- orthorhombic H2N12Ni3Sc12 (Immm): r2SCAN meta-GGA (remark: the magnetic order is undecided) net magnetization 0.03 μB per atom
- orthorhombic Cl8GeNb (Cmmm): G0W0 from r2SCAN, before the exciton calculated E_g (G0W0, no excitonic correction) 2.87 eV